{"formula": "Zn5SSe2Te2", "sg": "R3m", "xc": "Stillinger-Weber (force field)", "remark": "without LO-TO splitting", "highest Γ-point phonon frequency [1/cm]": 417}
{"formula": "Ti₃MoSi₄", "sg": "Pm, #6", "xc": "r²SCAN", "near-Fermi-level density of states (DOS, window half-width ≈ 0.2 eV) [states/eV per atom]": 0.527}
{"formula": "Cd₂HfZrO₆", "sg": "P4/mmm, #123", "xc": "SevenNet-l3i5 (machine-learned potential)", "lowest zone-centre optic mode frequency (negative when imaginary) [1/cm]": -172.7}
{"formula": "SnMgO₂", "sg": "P4mm, #99", "xc": "PBEsol+D3", "electron effective mass [m_0]": 0.49}